Calculated properties

monoclinic HfO2, La_Hf-F_O associate, net charge -1, electron spin 1/2, host O site with 3 bonds to Hf averaging 2.08 Å, symmetry close to C1 by DD-PBE0 on HSE06 geometries (remark: this charge is never the stable one) => total spin population on the F atoms 0.01 electrons, total spin population on the Hf atoms 0.64 electrons, total spin population on the La atoms 0.00 electrons, total spin population on the O atoms 0.35 electrons
Si–C bond breaking by OH⁻ ions in aqueous solution for Si(OH)3–CF3, a cluster model of an unexposed or plasma-treated low-k dielectric film, 3 extra explicit H2O, [etchant] = 1 M, associative pathway by ωB97M-V/SMD//B3LYP-D4 (remark: this method missed its lab check) => relative Gibbs energy of the pre-reactive complex (25 °C, separated reactants as zero) -33.8 kJ/mol, Gibbs free energy difference ΔG at 25 °C of transition state 1 (Si-O formation accompanied by H transfer) with respect to the sum of the isolated reactants 16.2 kJ/mol, Gibbs free energy of the intermediate (adduct) relative to the separated reactants at 25 °C -41.2 kJ/mol, Gibbs energy of the Si–C cleavage/H-transfer transition state (TS2) at 25 °C measured from the reactants at infinite separation -1.6 kJ/mol, Gibbs free energy change from the separated reactants to the product complex at 25 °C -127.8 kJ/mol
interstitial H near the interface of Si3N4 on GaN(1-100), 0.8 Å into the amorphous Si3N4 from interface 2, bonded to 1 N at charge +1, bonded to 1 Ga + 1 Si at charge -1 by HSE06 (remark: one site in one model) => net spin magnetic moment in charge state 0 1 Bohr magnetons, H–Si bond length, the shortest bond of the H atom, in charge state 0 1.458 Å, IAO charge on the hydrogen atom (q = 0) -0.18 e, Hirshfeld spin on the main spin-bearing atom, N, q = 0 0.61 Bohr magnetons
amorphous In-Ga-Zn oxide (In:Ga:Zn = 10:1:1), In atom (with a share of the trapped electrons; neighbours O at 2.17, 2.20, 2.25 and 2.27 Å; nearest metal In at 2.98 Å; 1.91 Å from the defect) at an O vacancy holding one H (charge -1; as H on metal; the missing O was bonded to 4 In; nearest metals In at 1.7 Å, In at 1.9 Å, In at 2.6 Å, In at 2.6 Å and In at 4.0 Å) by r2SCAN ΔSCF (remark: not checked against measurements; a learned potential made the glass; it may ionize in a larger cell; metals trap two of the electrons, and in HSE06 such forms are almost never as stable as charge +1; without the cell's charged background, about 0.2 eV higher per unit of positive charge) => In 3d binding energy relative to the average for indium in the defect-free film -0.13 eV
rutile GeO2, point defect Ru_Ge, charge 0, spin 1, about D2h symmetry, nucleus: Ge with 6 O at 1.86 to 1.92 Å, 2.91 Å from the atom with the most spin, mean of 2 alike by DD-PBE0 on HSE06 geometries (remark: the isotropic part lacks core polarization) => isotropic component of the germanium-73 hyperfine tensor 3.05 MHz, ⁷³Ge dipolar hyperfine constant T (A∥ = a_iso + 2T) 0.08 MHz
Rh (space group Fm-3m, #225), substitutional-interstitial Ru-O pair (Ru on the Rh site), supercell, N_sites = 108 by RPBE on rescaled r2SCAN geometries (remark: not checked against measurements) => E_bind for the most energetically favourable geometry found (positive if bound) 0.138 eV
reaction MoO2Br2* + Si* → MoO2Br* + SiBr* on Si-terminated Mo5Si3(110) by optB88-vdW//rev-vdW-DF2 (remark: the same calculation in rev-vdW-DF2 missed its lab check) => activation energy relative to the separately adsorbed reactants 0.79 eV
inward diffusion of F at the Si-terminated hexagonal MoSi2(10-11) surface, F overlayer of areal density 5.6 nm⁻² (4 atoms per cell), most weakly held atom penetrating from its optimal site no more than 2.15 Å beneath the surface to its optimal site 2.15 to 4.3 Å beneath it, remainder left adsorbed by rev-vdW-DF2 (remark: not checked against measurements; metastable, as a structure with a displaced host atom lies lower; the saddle leads to a state with a displaced host atom; not the effective barrier, as the route passes a lower minimum that would trap the atom) => saddle-point energy relative to the initial site, ZPE not included 0.40 eV